First-principles data

[r2SCAN meta-GGA] SrYAu₂Cu₂ (P-3m1): ΔEf = -0.56 eV/atom
[optB88-vdW] Cs₃Ag₂Cl₂Br₃ (I4/mmm): ΔEf = -1.53 eV/atom
[BLYP] TiNbTaN₃ (Cm) (remark: doubtful: it includes the strain energy of another functional's geometry): ΔEf = -1.08 eV/atom
[HSE06 hybrid DFT] Sc₂RuP (Amm2): ΔEf = -1.07 eV/atom
[r2SCAN meta-GGA] V₄CN₃ (Cmm2): ΔEf = -1.07 eV/atom
[r2SCAN meta-GGA] TiTaNb₂W₄ (C2/m): ΔEf = -0.02 eV/atom
[DFT (PBEsol)] monoclinic WO₃ (P2₁/c): ΔEf = -2.21 eV/atom [measured: formation enthalpy -200 kcal/mol]
[optPBE-vdW] TiNbW₂N₄ (Pmm2) (remark: doubtful: it includes the strain energy of another functional's geometry): ΔEf = -0.90 eV/atom
[DFT-LDA] MgPbCdSnTe₄ (P2/m): ΔEf = -0.40 eV/atom
[DFT (PBEsol)] SrMgOTe (P63mc): ΔEf = -1.91 eV/atom
[r2SCAN meta-GGA] AuCuS (Cmcm): ΔEf = -0.16 eV/atom
[r2SCAN+D3(BJ)] Sr4OSe3 (P4/mmm): ΔEf = -2.39 eV/atom
[DFT-LDA] CaAl2SiGeO8 (P3) (remark: doubtful: it includes the strain energy of another functional's geometry): ΔEf = -3.07 eV/atom
[PET-OMAD-S (machine-learned potential)] stannite-type Cu₂ZnSiS₄: ΔEf = -0.60 eV/atom
[r2SCAN meta-GGA] BeZnPb₂Sb₃P (P1): ΔEf = 0.00 eV/atom
[r2SCAN meta-GGA] Ce4Mn4Si3Ge (I4mm): ΔEf = -0.35 eV/atom
[DFT (PBEsol)] AgGaSe₂ (P-4m2): ΔEf = -0.38 eV/atom [measured: AgGaSe2 (I-42d): formation enthalpy -239.4 kJ/mol (298 K, EMF)]
[PET-MAD-S 1.6+D3(BJ) (machine-learned potential)] Na₂LiTlI₄ (Cmmm): ΔEf = -1.46 eV/atom
[HSE06 hybrid DFT] Pd2GeSi (P4mm) (remark: doubtful: it includes the strain energy of another functional's geometry): ΔEf = -0.55 eV/atom
[r2SCAN+rVV10] NaInGa2S4 (I4/m): ΔEf = -0.85 eV/atom
[r2SCAN+SOC] Al4N2PAs (I-42m): ΔEf = -0.79 eV/atom
[HSE06 hybrid DFT] CaMoAsO₆ (P312): ΔEf = -1.99 eV/atom
[DFT (PBEsol)] Hf₂Ru₆B (Fm-3m): ΔEf = -0.37 eV/atom
[PET-OMAD-S (machine-learned potential)] Zn₄Pt₂InAl (P-6m2): ΔEf = -0.37 eV/atom
[revTPSS] Sc2LiCuO4 (R-3m), 1 + 1 superlattice (remark: doubtful: it includes the strain energy of another functional's geometry): ΔEf = -2.58 eV/atom
[PET-MAD-S 1.6 (machine-learned potential)] Cd₄SeTe₃ (P-4m2): ΔEf = -0.62 eV/atom
[r2SCAN meta-GGA] Cu₂ZnGeSe₄ (I-4): ΔEf = -0.44 eV/atom
[DFT-LDA] Cs₅AuO₂S (P4/mmm): ΔEf = -1.18 eV/atom
[HSE06 hybrid DFT] WMoRu₄Ir₂ (Amm2) (remark: doubtful: it includes the strain energy of another functional's geometry): ΔEf = -0.29 eV/atom
[DFT (PBEsol)] ZrNiGe₂ (P4/nmm): ΔEf = -0.66 eV/atom
[r2SCAN meta-GGA] Ga2O (P63mc): ΔEf = -0.81 eV/atom [measured: Ga2O (phase not stated): formation enthalpy -85 kcal/mol (298 K)]
[mBEEF] Ac4N2TeSeI2 (Cm) (remark: doubtful: it includes the strain energy of another functional's geometry): ΔEf = -1.80 eV/atom